Simulation summary

Task: estimate the DFT-r2SCAN result for ScCu2Zn10 [Fmmm, orthorhombic].
Answer: stiffness coefficient c44 79.0 GPa, stiffness coefficient c55 43.9 GPa and stiffness coefficient c66 52.1 GPa

Q: What does DFT-r2SCAN give for HfZrNiSi2 [C2/m]?
A: The stiffness coefficient c11 is 263 GPa, the stiffness coefficient c12 is 136 GPa, the stiffness coefficient c13 is 117 GPa, the stiffness coefficient c22 is 260 GPa, the stiffness coefficient c23 is 114 GPa and the stiffness coefficient c33 is 271 GPa.